compound & symmetry & theory & remark & result \\
\hline
ZrTi$_2$Ge & Cmcm, no. 63 & r2SCAN meta-GGA & - & maximum local magnetic moment 0.62 Bohr magnetons; saturation magnetisation μ_0M_s 0.00 T; absolute value of the spin polarization at E$_F$ 0.00 %; energy advantage of parallel spin alignment over the best alternative arrangement -13 meV per magnetic atom \\
Ba7La16Cu4Pt4SnO40 & P1 & r²SCAN+U & the magnetic order is undecided & maximum local magnetic moment 0.63 Bohr magnetons; saturation magnetisation μ_0M_s 0.04 T; energy advantage of parallel spin alignment over the best alternative arrangement 0.0 meV per magnetic atom \\